Simulation summary

crystal	space group	system	theory	remark	result
Rb2TlI3	Immm	+1.5% biaxial strain in the (001) plane, other dimensions held	PET-OMat-S (machine-learned potential)	without LO-TO splitting	highest optical phonon frequency at Γ 68 1/cm
Ga₂Al₃P₃As₂	R3m	-	DFT (LDA)	doubtful: it includes the strain energy of another functional's geometry	ΔEf -0.5 eV per atom
Zn₂SSe	P3m1	+0.75% uniaxial strain along [0001]	PBE0	-	calculated energy band gap 3.3 eV
lanthanum yttrium arsenide La₃YAs₄	Cmmm	on the lattice of La3YSb4	r2SCAN+rVV10	-	calculated minimum direct band gap 0.283 eV
strontium magnesium silicide SrMgSi	Pnma	-	DFT (PBEsol)	-	cell volume per atom 25 Å^3/atom
chalcopyrite CdGeP₂	I4̄2d	-	DFT (PBEsol)	-	bulk modulus B 73 GPa
InB₄NSb₄	R3m	-	DFT (r2SCAN)	without LO-TO splitting	highest optical phonon frequency at Γ 855 1/cm
Rb2NaLiS2	P-4m2	-	DD-PBE0	-	calculated energy band gap 4.6 eV